Q: What does r2SCAN give for Ta₄HfC₅ (P6₃/mmc, #194)?
A: The density is 13.94 g/cm³, the energy above competing phases is 23 meV/atom, the cohesive energy is 8.39 eV/atom and the states at Fermi level is 0.22 per eV per atom.

Q: What does r2SCAN give for KNaZn2Sb2 (P-3m1)?
A: The net moment is 0.0 μB/atom.